DFT results

compound & case & method & remark & result \\
\hline
free-standing ZrO$_2$ slab (parent phase: monoclinic P21/c, orientation: ($\bar{1}$01), cation layers: 8) & with 5 H2O taken up on each face per 35 Å² cell & r²SCAN+rVV10 & not checked against measurements & mean Bader charge of H2O bound to no cations (at the surface) -0.01 e; mean bond length of H2O bound to 1 cation (at the surface) 2.32 Å; mean Bader charge of H2O bound to 1 cation (at the surface) 0.01 e \\
freestanding (100)-oriented antipolar Pbca Hf$_{0.5}$Zr$_{0.5}$O$_2$ thin film with a thickness of 6 cation layers & indexed on a 10.0 × 5.2 × 5.1 Å cell, Hf and Zr in alternate planes, with 3 H2O taken up on each face per 27 Å² cell & r²SCAN+rVV10 & not checked against measurements; some molecules are loosely bound and turn easily; sensitive to the arrangement of H & mean Bader charge of H2O bound to no cations (at the face with the higher vacuum level) 0.02 e \\